Calculated properties

[r2SCAN] cubic PtSbTm (space group F-43m): shear modulus = 56.7 GPa, Young's modulus = 146 GPa, Poisson ratio = 0.29, density = 11.7 g/cm³, hydrostatic bulk modulus = 114 GPa, universal anisotropy index = 0.02
[r2SCAN] tetragonal MnNbTa4 (space group P4/mmm): shear modulus = 76.0 GPa, Young's modulus = 203 GPa, Poisson ratio = 0.34, density = 14.4 g/cm³, hydrostatic bulk modulus = 210 GPa, universal anisotropy index = 0.05
[r2SCAN+rVV10] triclinic C9H4Cl3IO (space group P-1): shear modulus = 5.2 GPa, Young's modulus = 13.5 GPa, Poisson ratio = 0.30, density = 2.26 g/cm³, hydrostatic bulk modulus = 10.6 GPa, universal anisotropy index = 2.9
[r2SCAN+rVV10] Au3F8 (space group P21/c): shear modulus = 12.8 GPa, Young's modulus = 33.9 GPa, Poisson ratio = 0.33, density = 8.01 g/cm³, hydrostatic bulk modulus = 31.1 GPa, universal anisotropy index = 2.0